Calculated properties

gas-phase abstraction reaction of MoO2F2 with SiCl3 to give MoO2F and SiCl3F | CCSD(T)//ωB97X-D3(BJ) (remark: the same calculation in ωB97M-V missed its lab check on transition metals' reaction enthalpies) | enthalpy change of the reaction at 298 K -107.4 kJ/mol